First-principles data

Q: What does rev-vdW-DF2 give for COOH adsorbed on Ru(0001) precovered with 2.9 PF3 per nm² (1.02 nm² cell)?
A: The shortest interfacial O–Ru bond, adsorbate O to surface Ru is 2.14 Å, the shortest interfacial C–Ru bond, adsorbate C to surface Ru is 2.04 Å, the maximum O-C bond length within the adsorbate is 1.33 Å and the d(O–H) in the adsorbate is 0.98 Å.

Task: estimate the r2SCAN+rVV10 result for wurtzite AlN co-doped with 12.5% Mg and 12.5% Hf on the cation sublattice, with the dopants restricted to every other basal plane (no applied stress, Al36Mg6Hf6N48 supercell, polarity inversion in 48 f.u. via the lowest-energy unconstrained route found).
Answer: transition-state cell volume normalised by the number of cation sites 22.73 Å3, c/a ratio at the transition state 1.598 and calculated energy gap (at the transition state) 2.96 eV

Q: What does r2SCAN on HSE06 geometries give for the H-Li pair (H_{i}–Li_{Ga}) in hexagonal GaN (charge +1, spin 1, about Cs symmetry, nucleus: Ga with 4 N at 1.93 to 1.95 Å, 1.95 Å from the atom with the most spin, mean of 2 alike, the higher in isotropic coupling's size of 2 such) (remark: the isotropic part lacks core polarization; in a test radical the isotropic part was over 25% off the all-electron value)?
A: The gallium-69 contact hyperfine constant is -55.0 MHz and the axial hyperfine coupling constant b of ⁶⁹Ga (with A∥ = a + 2b) is 1.21 MHz.

Task: estimate the LAK on r2SCAN geometries result for a Ga atom (bonded to 5 O; to 4 O without the defect; 2.40 Å from the defect) at interstitial H (charge -1; as a hydroxyl; nearest metals Ga at 2.4 Å, Zn at 2.7 Å, Ga at 2.7 Å, Ga at 3.0 Å and Zn at 3.1 Å) in amorphous Ga-Zn oxide (Ga:Zn = 2:1) (remark: such values missed their lab check; a learned potential made the glass; metals trap two of the electrons; the sign means little, as η is near 1).
Answer: ⁷¹Ga NMR quadrupolar coupling parameter C_Q 15.1 MHz

Q: What does HISS give for an N vacancy near the interface of Al2O3 on GaN(0001) (1.5 Å into the GaN from interface 1, the Ga face, (0001), of GaN against Al2O3) (remark: one site in one model; a metastable level in HSE06; the defect moves or rebonds away from this site; includes a wider rearrangement of the stack; a lower state of another sort isn't counted; the same calculation in HSE06 missed its lab check)?
A: The E_t − E_v (+3/+2), GaN is 2.59 eV.

Task: estimate the PBEsol ΔSCF on r2SCAN+rVV10 geometries result for a C atom (in C9H21O3Ti; bonded to 3 H and C; C-C 1.51 Å; one of 4 alike) of the adsorbed product of the step Ti(OiPr)4 → Ti(OiPr)3* + OiPr* on pristine wurtzite ZnO(10-10) (0.75 nm⁻² coverage) (remark: not checked against measurements; the product may have lower forms).
Answer: core-level C 1s binding-energy shift (relative to C bonded to 3 H and C in gaseous Ti(OiPr)4) -0.25 eV

Task: estimate the rev-vdW-DF2 result for NH3 adsorbed on the (211) face of rhodium after preadsorption of 1.7 C5H4CH3 groups per nm² (surface cell area 1.78 nm²) (remark: this method missed its lab check on clean surfaces; the layer has a lower arrangement that the search missed; the clean surface's cell may differ in width).
Answer: ΔΔE_ads vs. clean surface (positive = weaker binding) 0.23 eV

Q: What does rev-vdW-DF2 give for C2H2 adsorbed on Ir(100)?
A: The ΔZPE of adsorption is 0.08 eV, the net atoms-in-molecules (AIM) charge of the adsorbate is -0.33 e, the adsorption-induced work function shift Δφ for a surface area of 1.19 nm² per adsorbate is -0.35 eV and the maximum harmonic vibrational wavenumber of the adsorbate is 2999 cm-1.

Q: What does DFT (PBEsol) give for the band of the N-N stretch of NH2 bonded to N (one mode per cell) at the reacting site after the step O-MoCl4* + N2H4 → O-MoCl3(NHNH2)* + HCl (earlier: MoCl5 binds at O-H and loses Cl as HCl) on α-cristobalite SiO2(101) with 4.9 single silanols per nm² (1.6 nm² cell) (remark: the product may have lower forms)?
A: The mean bond length ⟨r⟩ of the stretching bonds is 1.335 Å.

Q: What does r2SCAN ΔSCF on HSE06 geometries give for an O atom (bonded to 2 Zn at 1.94 to 2.06 Å, 1 Ga at 1.97 Å and 1 In at 2.14 Å; 2.8 Å from the defect's centre; 3.4 Å into the amorphous InGaZnO4 from the interface) at an O vacancy with added N (charge -1; 0.9 Å into the amorphous InGaZnO4 from the interface) in a stack of all-amorphous SiO2-on-InGaZnO4 stack (remark: atoms' shifts narrowly missed their lab check; one small model of the interface)?
A: The O 1s BE shift (reference: mean peak position inside the amorphous InGaZnO4, defect absent) is -0.56 eV.

Q: What does HSE06 on r2SCAN+rVV10 geometries give for HfO2:Y (Pca2₁, Y on 12.5% of cation sites, 3.12% of O sites vacant for charge balance), dopants filling adjacent (010) cation planes in turn (no applied stress, Hf28Y4O62 supercell, polarity inversion in 32 f.u. via the lowest-energy unconstrained route found)?
A: The calculated energy gap (at the transition state) is 5.56 eV.

Task: estimate the DD-PBE0 on HSE06 geometries result for the O-Ti pair (O_{i}–Ti_{Hf}) in ferroelectric orthorhombic HfO2 (charge -1, spin 1/2, about C1 symmetry, nucleus: Hf with 8 O at 2.05 to 2.39 Å, 4.37 Å from the atom with the most spin) (remark: this charge is never the stable one; the electron may be partly the host's own).
Answer: net spin within the atom's Voronoi cell 0.011 electrons

Q: What does r2SCAN+rVV10 give for Al- and W-codoped o-HfO2 (Pca2₁), Al at 6.25% and W at 3.12% of the cation sublattice (zero stress, one Hf29Al2WO64 special quasirandom structure (SQS))?
A: The average Bader charge of Al is 2.60 e, the average Bader charge of Hf is 2.73 e, the average Bader charge of W is 3.14 e and the average Bader charge of O is -1.37 e.

Task: estimate the rev-vdW-DF2 on r2SCAN+rVV10 geometries result for one H2 molecule in amorphous Sc2O3 (at one cell's lowest site, centred 2.07 Å from the nearest atom of the undisturbed glass, closest contact H to O 1.84 Å) (remark: not checked against measurements; a learned potential made the glass; for the intact gas, which may also react with the glass).
Answer: incorporation energy relative to the isolated gas species (negative if bound) 0.57 eV

Q: What does ωB97M-V/SMD//B3LYP-D4 give for the tin silicate model compound Si(OH)3-OSn(OH)3 undergoing H3PO4-facilitated Si–O hydrolysis in water (1 M etchant, 3 more waters treated explicitly, associative channel) (remark: this method missed its lab check; the change with temperature is unreliable; the metal has fewer neighbors than in many solids, so may react far more easily than its film; the metal may hold too few waters; forms with a further bridge, which can be much lower, were left out)?
A: The free energy of activation ΔG_act (80 °C, max. rise from reactants or any prior minimum) is 70.2 kJ/mol, the log10 of the per-bond transition state theory rate in s⁻¹ at 80 °C in 1 M etchant is 2.5, the free energy of activation ΔG_act (160 °C, max. rise from reactants or any prior minimum) is 72.9 kJ/mol and the log10 of the per-bond transition state theory rate in s⁻¹ at 160 °C in 1 M etchant is 4.2.

Q: What does ωB97M-V//ωB97X-D3(BJ) give for the gas-phase reaction Mo(N(CH3)2)4 + cyclo[NHSiH2NHSiH2] → Mo(NHSiH2NHSiH2N(CH3)2)(N(CH3)2)3 (second reactant: a molecular model of a silazane ring of two Si; surface modeled: silicon nitride) (remark: not checked against measurements; a structure keeps a stray imaginary mode)?
A: The ΔH_r(T = 298 K) is -100.1 kJ/mol, the Δ_rG(100 °C, 1 bar) is -39.2 kJ/mol, the Δ_rG(200 °C, 1 bar) is -21.8 kJ/mol, the Δ_rG(300 °C, 1 bar) is -4.4 kJ/mol and the Δ_rG(400 °C, 1 bar) is 13.1 kJ/mol.